First-principles data

N on O's site in monoclinic ZrO2 [P21/c] (on the O site with 3 Zr neighbours at a mean 2.09 Å, net spin 0 μB at charge +3 and 1 μB at charge +2, in a metastable form at charge +3) was studied in HISS (remark: one charge is never the lowest (negative U); a lower electronic state was found; such values missed their lab check), where its vertical luminescence energy for conduction-band electron capture, initial defect charge +3 equals 3.54 eV.
gaseous CoCl2(AsH3) (name: (arsine)dichlorocobalt) was studied in ωB97M-V//ωB97X-D3(BJ), where its contribution of cobalt 3d atomic orbitals to the molecular orbital holding the excess electron in the dissociated anion equals 95 % and its rms radius of the added electron's orbital after fragmentation of the anion equals 0.9 angstrom.
An aluminum–hydrogen defect pair (Al_Y–H_i) in bixbyite Y2O3 (charge +2, spin 1/2, on the Y site with 6 O at a mean 2.28 Å, about C1 symmetry, nucleus: O with 4 Y at 2.23 to 2.38 Å, 2.75 Å from the atom with the most spin) was studied in r2SCAN on HSE06 geometries, where its site spin magnetisation (Voronoi-cell integration) equals 0.102 electrons.
a single oxygen vacancy with an added NH unit near the amorphous Al2O3/amorphous In3GaZn2O8 heterointerface (0.4 Å into the amorphous In3GaZn2O8 from interface 1) was studied in TASK (remark: one site in one model; a metastable level in HSE06; the glass itself may hold the carrier; the passivant doesn't stay bonded at the defect; includes a wider rearrangement of the stack; its depth differs with its charge; the same calculation in HSE06 missed its lab check), where its ε(+4/+3) − E_VBM, a-In3GaZn2O8 equals 0.15 eV.
the Ir(hfac)(CO)2* → Ir(hfac)(CO)* + CO* step on an iridium(111) surface precovered with 15.5 zinc atoms per nm² (1.61 nm² cell, hfac: hexafluoroacetylacetonate) was studied in harmonic transition-state theory on optB88-vdW//rev-vdW-DF2 (remark: the same calculation in rev-vdW-DF2 missed its lab check on clean surfaces' barriers; may be too fast, as any rise to the separated fragments isn't counted), where its log10 of the forward rate constant in s⁻¹ at 200 °C equals -0.5, its log10 of the forward rate constant in s⁻¹ at 300 °C equals 1.9, its log10 of the forward rate constant in s⁻¹ at 400 °C equals 3.5 and its base-10 logarithm of the reactive sticking coefficient at 300 °C equals -5.0.
Within DD-RSH-CAM, a lead dopant on an yttrium site (Pb_Y) in YAG (Y3Al5O12) [Ia-3d] (remark: a further charge may be stable; this method missed its lab check) is found to have a highest stable charge q of 1 e and a lowest stable charge state q of -1 e.
Within transition-state theory on rev-vdW-DF2//r2SCAN+rVV10, the reaction N-H* + B(OEt)3 → N-B(OEt)2* + EtOH (first ligand exchange) on β-Si3N4(0001) slab with 6.0 NH2 and 6.0 NH surface sites per nm² (1.50 nm² cell) (remark: r2SCAN+rVV10 missed its lab check on barriers) is found to have a base-10 logarithm of the forward reaction rate constant (s⁻¹) from the adsorbed complex at 100 °C of -2.8, a base-10 logarithm of the forward reaction rate constant (s⁻¹) from the adsorbed complex at 200 °C of 0.4, a base-10 logarithm of the forward reaction rate constant (s⁻¹) from the adsorbed complex at 300 °C of 2.5 and a base-10 logarithm of the forward reaction rate constant (s⁻¹) from the adsorbed complex at 400 °C of 3.9.
Within B3LYP-D4/C-PCM, Ge–N bond breaking by HF2⁻(aq) in the GeF3-NH2 cluster model of an oxidized Ge nitride surface (3 further explicit waters, etchant at 1 mol/L, associative path) (remark: this method missed its lab check; another path, with a much lower barrier, may be taken instead) is found to have a free-energy increase ΔG at 25 °C between the two states identified by ωB97M-V as setting the barrier of 74.5 kJ mol⁻¹.
near-interfacial V_O in Si0.75Ge0.25(001)/SiO2/HfO2 (Si0.75Ge0.25 pseudomorphic to Si) (1.3 Å into the amorphous SiO2 from interface 1, the upper (001) face of Si0.75Ge0.25 against SiO2, at a site bonded to 2 Si) was studied in HISS (remark: one site in one model; one charge is only metastable; not converged with the cell's size; the same calculation in HSE06 missed its lab check), where its +2/0 CTL relative to the Si0.75Ge0.25 VBM equals -0.37 eV and its +1/0 CTL relative to the Si0.75Ge0.25 VBM equals -0.97 eV.
Within r2SCAN, a Ga atom (neighbours O at 1.83, 1.84 and 1.90 Å; nearest metal Ga at 3.17 Å; 1.62 Å from the defect) with the most spin in its sphere at an O vacancy (charge +1; the missing O was bonded to 1 In and 2 Ga; nearest metals Ga at 1.6 Å, In at 2.1 Å, Ga at 2.8 Å, In at 3.4 Å and Ga at 3.5 Å) in amorphous In-Ga-O with In:Ga = 1:1 (remark: not checked against measurements; a learned potential made the glass; this method's Ga and In couplings were 30 to 70% too small in two measured radicals; the isotropic part lacks core polarization) is found to have a ⁶⁹Ga isotropic hyperfine coupling constant of 1392 MHz, a principal ⁶⁹Ga hyperfine coupling constant of smallest magnitude of 1330 MHz, a ⁶⁹Ga hyperfine principal value (intermediate in magnitude) of 1336 MHz and a principal value of A(⁶⁹Ga) with the largest magnitude of 1511 MHz.
one Se atom on free-standing graphene with a divacancy whose 4 rim atoms each carry one H was studied in rev-vdW-DF2 on r2SCAN+rVV10 geometries (remark: r2SCAN+rVV10 missed the one such barrier measured; partly strain, at r2SCAN+rVV10's lattice constant), where its E(TS) − E(sheet) − E(free atom) for passage through the sheet equals 0.60 eV.
Within r2SCAN+rVV10, 2-atom Fe cluster on α-SiO2(101) (cristobalite) with a surface F density of 4.9 nm⁻² (lowest flat-lying form) (remark: the flat form isn't level) is found to have a smallest Fe-Fe separation within the cluster of 2.17 angstrom, a d_min(F_surf) of 2.08 angstrom, a net Bader charge of the cluster of 0.79 e, a Hirshfeld-partitioned net spin moment on the supported cluster of 6.0 μB and a binding energy of the cluster to the surface, relative to the free cluster in the same frozen geometry (positive if bound) of 0.85 eV.
a bilayer of GaSe-type Ga2SSe (Se-Ga-Ga-S from the bottom) on GaS sliding from AbbA BccB to AbbA CaaC stacking (sites lettered from the bottom, anions in capitals, strained to a common lattice) was studied in HSE06-D3(BJ) on r2SCAN+rVV10 geometries (remark: not checked against measurements), where its change in the electrostatic potential step (top vacuum minus bottom vacuum) equals 21.2 mV and its 2D ferroelectric polarization (half the magnitude of the out-of-plane dipole change per area on switching) equals 0.094 pC/m.
Within HSE06, a scandium–vacancy defect pair (Sc_Ga–Vac_N) in hexagonal GaN (charge +2, spin 1/2, about Cs symmetry, nucleus: Ga with 3 N at 1.88 to 1.89 Å, 3.35 Å from the atom with the most spin) (remark: the isotropic part lacks core polarization) is found to have a Fermi contact term for ⁶⁹Ga of -40.3 MHz and a ⁶⁹Ga anisotropic hyperfine parameter b (A∥ = a + 2b) of 18.7 MHz.
the surface reaction HCO* → CH* + O* over ZrSi2(021), Si-terminated, axes c < a < b was studied in harmonic transition-state theory on optB88-vdW//rev-vdW-DF2 (remark: the same calculation in rev-vdW-DF2 missed its lab check on barriers; no saddle was found on the path), where its log10 of the forward rate constant in s⁻¹ at 200 °C equals 7.4, its log10 of the forward rate constant in s⁻¹ at 300 °C equals 8.4, its log10 of the forward rate constant in s⁻¹ at 400 °C equals 9.1 and its common logarithm of the rate constant of the back reaction in s⁻¹ per site, at 300 °C and unit coverages equals -9.4.
An O atom (neighbours Ga at 1.79 Å (which has 4 O), Zn at 1.87 Å (4 O), In at 2.15 Å (5 O)) in a-InGaZnO4 at a low density of 5.24 g/cm³ (defect-free, quenched sample 6, 1 eV broadening, energy scale calibrated to ZnO's measured peak) was studied in LAK with a full core hole on r2SCAN geometries (remark: such values missed their lab check; a learned potential made the glass), where its onset energy of the oxygen K-edge NEXAFS spectrum at the 0.25 Mb level equals 532.19 eV, its O K-edge XAS intensity-weighted average energy (IWAE, 528–548 eV) equals 538.72 eV, its E_peak (O K-edge XAS, peak 1 of 3) equals 535.1 eV, its hν at the 2nd of 3 O K-edge absorption maxima equals 538.9 eV and its hν at O K-edge XAS peak 3 of 3 equals 544.3 eV.